vdW-DF2 run on Sc4Au2AgGa (R-3m), (11-20) surface, 7.1 Å film (remark: doubtful: it includes the strain energy of another functional's geometry) finished: surface energy σ = 0.89 J m⁻²
r2SCAN run on intermetallic SrZn3 (Pmmn), (1 0 0) surface plane, 4.3 Å film finished: surface energy σ = 0.86 J m⁻²
PET-OMAD-S (machine-learned potential) run on CdZn2Se3 (cadmium zinc selenide) (P31m), (10-10) surface plane, 6.1 Å film finished: surface energy σ = 0.34 J m⁻²
HSE06 run on intermetallic Zr8Au (I4/mmm), (1 0 0) surface plane, 14.3 Å film (remark: doubtful: it includes the strain energy of another functional's geometry) finished: surface energy σ = 1.81 J m⁻²
vdW-DF2 run on intermetallic WRhPt (I4mm), (1 1 0) surface plane, 5.8 Å film (remark: doubtful: it includes the strain energy of another functional's geometry) finished: surface energy σ = 1.86 J m⁻²
WC run on MgCd2ZnS4 (R3m), (11-20) surface, 4.0 Å film (remark: doubtful: it includes the strain energy of another functional's geometry) finished: surface energy σ = 0.43 J m⁻²
PBEsol run on intermetallic Ca2MgPt2 (Immm), (1 0 0) surface plane, 4.3 Å film finished: surface energy σ = 0.99 J m⁻²
PET-MAD-S 1.6 (machine-learned potential) run on Mg2HgZnTe4 (P3m1), (11-20) surface, 9.0 Å film finished: surface energy σ = 0.27 J m⁻²
r2SCAN run on ordered Mg0.5Hg0.5Te (P3m1), (11-20) surface plane, 4.6 Å film finished: surface energy σ = 0.21 J m⁻²
PBEsol run on CaZn (Pm-3m), (110) surface, 10.2 Å film finished: surface energy σ = 0.73 J m⁻²
r2SCAN run on Mo6Ni7 (R-3m), (10-11) surface, 8.0 Å film finished: surface energy σ = 2.93 J m⁻²
r2SCAN+rVV10 run on PtGaSi (platinum gallium silicide) (P4/nmm), (1 0 0) surface plane, 10.3 Å film (remark: doubtful: it includes the strain energy of another functional's geometry) finished: surface energy σ = 1.44 J m⁻²